crystal & space group & theory & result \\
\hline
CaMoO3 & Pnma & HSE06 & density of states within about 0.4 eV of the Fermi level 0.372 states/eV per atom \\
Sn7Si5 & Cm & HSE06 & formation energy 0.22 eV per atom \\